Li₂IrPt (P6̄m2), wavelength: 633, thickness: 10 | r²SCAN+rVV10 | minimum plasma frequency over polarization directions 0.76 eV | lowest plasmon energy 10.20 eV | spectral width of the transparent region above the lowest plasmon frequency 0.00 eV | reflectance R at λ = 633 nm 50 % | LSPR quality factor −ε′/ε″ (λ = 633 nm) 0.01 | lightness L* 78
CsZn₄SnAs₂ (P4/mmm), wavelength: 633, thickness: 10 | r2SCAN meta-GGA | minimum plasma frequency over polarization directions 0.45 eV | spectral width of the transparent region above the lowest plasmon frequency 0.00 eV | reflectance R at λ = 633 nm 32 % | LSPR quality factor −ε′/ε″ (λ = 633 nm) 0.00 | lightness L* 69 | a* -4
Hg3Se (P4/mmm), wavelength: 633, thickness: 10 | r2SCAN meta-GGA | minimum plasma frequency over polarization directions 2.02 eV | reflectance R at λ = 633 nm 53 % | LSPR quality factor −ε′/ε″ (λ = 633 nm) 0.21 | lightness L* 78 | a* -1 | yellowness (b*) -3
Li₂BaBi₂ (I4/mmm), wavelength: 633, thickness: 10 | DFT (PBE) | minimum plasma frequency over polarization directions 1.33 eV | spectral width of the transparent region above the lowest plasmon frequency 0.00 eV | reflectance R at λ = 633 nm 24 % | LSPR quality factor −ε′/ε″ (λ = 633 nm) 0.00 | lightness L* 65 | a* -6
LiZrS₂ (R3̄m) | r²SCAN+rVV10 | minimum plasma frequency over polarization directions 1.78 eV | solar absorptance α_s (flat surface) 57 % | LSPR quality factor −ε′/ε″ (λ = 633 nm) 0.00 | reflectance R at λ = 633 nm 8 %
Ti₂O₃F (P4/mmm) | r²SCAN+rVV10 | minimum plasma frequency over polarization directions 1.84 eV | solar absorptance α_s (flat surface) 54 % | LSPR quality factor −ε′/ε″ (λ = 633 nm) 0.00 | reflectance R at λ = 633 nm 53 % | ΔR between polarizations at 633 nm 46 points
Zr₂SeS₂ (C2/m), wavelength: 633, thickness: 200 | DFT (PBEsol) | minimum plasma frequency over polarization directions 3.17 eV | ω_p,mid/ω_p,max (principal values) 0.96 | reflectance R at λ = 633 nm 33 % | LSPR quality factor −ε′/ε″ (λ = 633 nm) 0.00 | lightness L* 61 | a* 2
HfNb2Te2 (P4/mmm), wavelength: 633, thickness: 10 | r²SCAN+rVV10 | minimum plasma frequency over polarization directions 0.94 eV | reflectance R at λ = 633 nm 45 % | LSPR quality factor −ε′/ε″ (λ = 633 nm) 0.00 | lightness L* 72 | a* 1 | yellowness (b*) 1
Li₃MgPd₂Ge₂ (P4̄m2) | r2SCAN meta-GGA | minimum plasma frequency over polarization directions 6.63 eV | solar absorptance α_s (flat surface) 26 % | LSPR quality factor −ε′/ε″ (λ = 633 nm) 4.03 | reflectance R at λ = 633 nm 86 % | daylight transmittance at a film thickness of 10 nm 79 % | ΔR between polarizations at 633 nm 2 points
NaMo2O6 (Fm-3m) | r2SCAN meta-GGA | minimum plasma frequency over polarization directions 4.50 eV | solar absorptance α_s (flat surface) 49 % | LSPR quality factor −ε′/ε″ (λ = 633 nm) 0.00 | reflectance R at λ = 633 nm 2 % | daylight transmittance at a film thickness of 10 nm 94 % | ΔR between polarizations at 633 nm 0 points
LiSrBi₂Br (P4/nmm) | r²SCAN+rVV10 | minimum plasma frequency over polarization directions 1.75 eV | solar absorptance α_s (flat surface) 26 % | LSPR quality factor −ε′/ε″ (λ = 633 nm) 1.76 | reflectance R at λ = 633 nm 69 % | daylight transmittance at a film thickness of 10 nm 58 % | ΔR between polarizations at 633 nm 64 points
Li₂Zr₅S₈ (C2/m) | r2SCAN meta-GGA | minimum plasma frequency over polarization directions 3.02 eV | solar absorptance α_s (flat surface) 49 % | LSPR quality factor −ε′/ε″ (λ = 633 nm) 0.84 | reflectance R at λ = 633 nm 53 % | daylight transmittance at a film thickness of 10 nm 76 % | ΔR between polarizations at 633 nm 21 points